{"compound": "CuSnO2", "system": "sheet, +2.4% in-plane uniaxial strain perpendicular to the shortest lattice vector", "method": "DFT-PBE", "uniaxial stress, positive in tension [N/m]": 1.213}